Calculated properties

formula & symmetry & system & functional & remark & defect formation enthalpy ΔH_f [eV] \\
\hline
Al2Ga2P3Sb & Amm2, No. 38 & neutral P vacancy (V_P) (site 2 of 2), 32 atoms per supercell, pure elements as reference & BLYP+D3(BJ) & doubtful: it includes the strain energy of another functional's geometry & 4.07 \\
InNiIrSc & F-43m, No. 216 & neutral antisite Sc on the Ir sublattice (Sc_Ir), 32 atoms per supercell, pure elements as reference & PBEsol & - & 1.83 \\
AlCuY & P-62m, No. 189 & neutral Al vacancy (V_Al), 27 atoms per supercell, pure elements as reference & r2SCAN+rVV10 & - & 2.26 \\
α-CaB2H8 & Fddd, No. 70 & neutral Li interstitial (Li_i), 44 atoms per supercell, pure elements as reference & AM05 & doubtful: it includes the strain energy of another functional's geometry & 0.81 \\
Zn4Pt4Sr3 & I-42m, No. 121 & neutral Sr vacancy (V_Sr), 33 atoms per supercell, pure elements as reference & r²SCAN & doubtful & 3.44 \\
Cu2K4AsSb & Amm2, No. 38 & neutral K vacancy (V_K) (site 2 of 2), 32 atoms per supercell, pure elements as reference & r2SCAN+D3(BJ)-ATM & doubtful: it includes the strain energy of another functional's geometry & 1.70 \\
PtTaTe5 & Cmcm, No. 63 & neutral antisite Te on the Pt sublattice (Te_Pt), 42 atoms per supercell, pure elements as reference & vdW-DF & doubtful: it includes the strain energy of another functional's geometry & 2.67 \\
Y6As2SbBi3 & P-1, No. 2 & neutral antisite Sb on the As sublattice (Sb_As), 36 atoms per supercell, pure elements as reference & HSE06 & doubtful: it includes the strain energy of another functional's geometry & 0.71 \\